DFT results

Q: What does r²SCAN+U give for cubic double perovskite Sr₂CrNbO₆?
A: The volume is 12.3 Å3/atom.

Q: What does r²SCAN+rVV10 give for BaS2 (space group C2/c)?
A: The ρ is 3.82 g/cm³, the energy above the lowest-energy combination of other phases is 6 meV atom⁻¹ and the energy of cohesion is 4.48 eV/atom.
As measured, it has a density of 3.84 g/cm³ (YbS2 type, single crystal, X-ray density, X-ray diffraction).

Q: What does r²SCAN give for C2 Nd1 Ni1 (space group Amm2, orthorhombic) (remark: 4f levels left out)?
A: The theoretical Eg is 0.00 eV.

Q: What does r²SCAN give for Zn3MnS4 (space group I-42m)?
A: The maximum magnetic moment on an individual atom is 4.19 μB, the magnetisation μ0M is 0.00 T and the magnetic energy difference ΔE = E_other − EFM (lowest-energy other order) is -6 meV per magnetic atom.

Q: What does PBEsol give for Ag2CuAsSe4 (space group I-4)?
A: The formation energy from the elements is -0.06 eV/atom.

Task: estimate the PBEsol+U+V (U and V by linear response) result for iron(II) molybdate (space group P1̄, triclinic) (element: Fe).
Answer: maximum atomic moment m_max within PBEsol+U+V 3.40 μB

Task: estimate the r²SCAN result for the (101̄0) face of C14 ZrFe₂ (space group P6₃/mmc, hexagonal).
Answer: γ_surf 2.29 J/m²

Q: What does r²SCAN+rVV10 give for the (0001) face of K1 Mn3 S6 (space group P3̄m1, trigonal)?
A: The γ_surf is 0.19 J/m².